DFT results

GGA-PBEsol run on sphalerite (zinc sulfide) finished: structural energy difference relative to the P63mc form = -0.67 meV/atom
PBE+D3(BJ) run on 3C-silicon carbide (#216) (remark: doubtful: it includes the strain energy of another functional's geometry) finished: structural energy difference relative to the P63mc form = 0.50 meV/atom